Task: estimate the r2SCAN result for Sn substituting for Si in alpha-quartz SiO2 in P3221 (1 in 9).
Answer: c-axis length 5.481 Å, mean dopant-site bond length (CN = 4) 1.920 Å and relative variation of the volume per atom 4.384 %

Task: estimate the LDA result for ZnNbF6 in R-3.
Answer: computed energy band gap 0.00 eV